{"compound": "trigonal AlAs4In5N2", "space_group": "P3m1", "system": "Si(As) center (site 1 of 4), 1/12 substitution", "method": "DFT-PBEsol", "energy of substitution [eV]": 1.2}
{"compound": "orthorhombic Li2S (dilithium sulfide)", "space_group": "Pnma", "system": "(0 1 0) surface, slab thickness = 3.8 Å", "method": "rSCAN", "VBM depth below vacuum [eV]": 4.6}
{"compound": "orthorhombic Al3Hf2Pt3Zr", "space_group": "Amm2", "method": "rev-vdW-DF2", "remark": "doubtful: it includes the strain energy of another functional's geometry", "enthalpy of mixing ΔH_mix from the P-62m end members HfPtAl and ZrPtAl [meV atom⁻¹]": -0.272}
{"compound": "Hf4Ti3CN6", "space_group": "R3m", "system": "Sn substituting for Ti (site 1 of 3), 8.33% Sn", "method": "SG4", "DOS near EF (about ±0.4 eV) [states/eV per atom]": 0.337}
{"compound": "A15 Nb3Pt", "space_group": "Pm-3n", "system": "Rh substituting for Pt, 1 in 8", "method": "DFT-PBEsol", "energy of substitution [eV]": 0.5}
{"compound": "Mn6GeSn", "space_group": "Pm-3", "method": "DFT-PBEsol", "net spin moment [μB per atom]": 0.8}
{"compound": "Fe3Pd4Co", "space_group": "I4/mmm", "method": "HISS", "remark": "doubtful: the run may have ended in a false, metastable or unconverged electronic or spin state", "DOS near EF (about ±0.4 eV) [states/eV per atom]": 0.329, "spin polarization P close to the Fermi level [%]": -44.53, "largest atomic spin magnetic moment [μ_B]": 3.523}
{"compound": "tetragonal CoCuPt", "space_group": "P4mm", "method": "DFT-r2SCAN", "heat of formation [eV atom⁻¹]": -0.1}
{"compound": "hexagonal HfRh6Si4", "space_group": "P-6m2", "system": "Ir(Rh) center (5-fold site), 1/18 substitution", "method": "r2SCAN+rVV10", "DOS near EF (about ±0.4 eV) [states/eV per atom]": 0.378}
{"compound": "orthorhombic Al3Cu2Hf2NiSc(0 1 0) slab", "space_group": "Amm2", "system": "slab thickness = 11.1 Å", "method": "DFT-r2SCAN", "surface formation energy [J m⁻²]": 2.3}
{"compound": "monoclinic Ga6S2SeTe3", "space_group": "Cm", "system": "atomically thin sheet, N = 2 layers", "method": "HLE16", "remark": "doubtful", "electron affinity [eV]": 4.4}
{"compound": "monoclinic HfSSe3Sn", "space_group": "Pm", "system": "atomically thin sheet, N = 3 layers", "method": "rVV10", "DOS near EF (about ±0.2 eV) [states/eV per atom]": 0.188}